DFT results

crystal & space group & method & remark & formation energy referenced to the R3m phases of In3GaSe4 and In3GaTe4 [meV atom⁻¹] \\
\hline
In3GaTe2Se2 & Pm & B3LYP & doubtful: it includes the strain energy of another functional's geometry & 7.204 \\
In3GaTeSe3 & Pm & rev-vdW-DF2 & - & 16.89 \\